Calculated properties

- orthorhombic Sr2Ag4TeS3 (Amm2): RPA@r²SCAN (remark: doubtful: the cell and its end members may not have kept one structure) ΔH_mix relative to SrAg2Te2 (I4/mmm) and SrAg2S2 (I4/mmm) 28.46 meV/atom